DFT results

Task: estimate the HSE06 hybrid DFT result for an added O atom (bonded to 1 H at 1.05 Å and 1 Si at 1.57 Å with an angle of 119°; 2.8 Å into the amorphous SiO2 from the interface) at a Si dangling bond (backed by three O) with added O (charge -1; 3.0 Å into the amorphous SiO2 from the interface) in a stack of SiO2 on (001) silicon (remark: one small model of the interface; a bond of the stack has broken).
Answer: ground-state O partial charge from intrinsic atomic orbitals -0.89 e

Task: estimate the HSE06 hybrid DFT result for an O atom (bonded to 2 Ga at 1.84 Å and 1 In at 2.34 Å; 1.7 Å from the defect's centre; 3.9 Å into the amorphous InGaZnO4 from the interface) at a Ga vacancy with added H (charge -2; 2.9 Å into the amorphous InGaZnO4 from the interface) in a stack of amorphous SiO2 on amorphous InGaZnO4 (remark: one small model of the interface; includes a wider rearrangement of the stack).
Answer: ground-state O partial charge from intrinsic atomic orbitals -0.80 e

Q: What does HSE06 hybrid DFT give for an O atom (bonded to 4 Hf at 2.15 to 2.32 Å; 5.4 Å into the monoclinic HfO2 from the interface) in a stack of monoclinic HfO2(001) on amorphous SiO2 (remark: one small model of the interface)?
A: The ground-state O partial charge from intrinsic atomic orbitals is -0.81 e.

Q: What does HSE06 hybrid DFT give for an O atom (bonded to 2 Si at 1.65 to 1.70 Å and 1 Hf at 2.18 Å; 4.4 Å into the amorphous HfSiO4 from the interface) in a stack of HfSiO4 on Si(001) (remark: one small model of the interface)?
A: The ground-state O partial charge from intrinsic atomic orbitals is -0.86 e.

Q: What does HSE06 hybrid DFT give for an O atom (bonded to 1 H at 0.98 Å, 1 Al at 1.92 Å and 1 Zn at 2.07 Å; bonded to the added H; 0.1 Å into the amorphous InGaZn4O7 from the interface) at C on O's site with added H (charge +4; spin moment 1 μB; 1.6 Å into the amorphous InGaZn4O7 from the interface) in a stack of all-amorphous Al2O3-on-InGaZn4O7 stack (remark: one small model of the interface; includes a wider rearrangement of the stack; a lower structure may be missing)?
A: The ground-state O partial charge from intrinsic atomic orbitals is -0.92 e.

Task: estimate the HSE06 hybrid DFT result for an O atom (bonded to 3 Al at 1.76 to 1.87 Å; 4.9 Å into the amorphous Al2O3 from the interface) in a stack of orthorhombic HfO2(100)/amorphous Al2O3 stack (remark: one small model of the interface).
Answer: ground-state O partial charge from intrinsic atomic orbitals -0.90 e